CdBe3SeTe3 (Amm2) / PBEsol+D3(BJ) (remark: without LO-TO splitting) / top optical phonon: 526 cm⁻¹
In3Al2P2As3 (R3m), (0001) biaxial strain, ε = +0.5% / PET-OMat-S+D3(BJ) (machine-learned potential) / lowest optical phonon at the zone centre (negative if imaginary): 34.33 cm⁻¹
CsRb2InBr4 (P2/m) / DD-r²SCANH / computed smallest direct gap: 5.526 eV
NbPt (P4/nmm) / HSEsol / lowest optical phonon at the zone centre (negative if imaginary): 75.11 cm⁻¹
BaPdCdGa (R3m), [0001] axis strained uniaxially by -2% / PET-OMAD-S (machine-learned potential) (remark: without LO-TO splitting) / top optical phonon: 173 cm⁻¹
Cd2Pb2BiAs3 (C2), at the lattice parameters of Cd2Sn2BiAs3 / GGA-PBEsol (remark: without LO-TO splitting) / top optical phonon: 208 cm⁻¹
InGa2BN4 (R3m) / MACE-MPA-0 (machine-learned potential) (remark: without LO-TO splitting) / top optical phonon: 1047 cm⁻¹
In3PAsSb (P3m1) / PET-MAD-S 1.6 (machine-learned potential) / lowest optical phonon at the zone centre (negative if imaginary): 37.43 cm⁻¹ / mean lattice thermal conductivity at 300 K: 11.65 W/(m K) / lattice thermal conductivity across the c axis at 300 K: 12.59 W/(m K) / lattice thermal conductivity along the c axis at 300 K: 9.768 W/(m K) / mean lattice thermal conductivity at 300 K with a single isotope of each element: 11.69 W/(m K)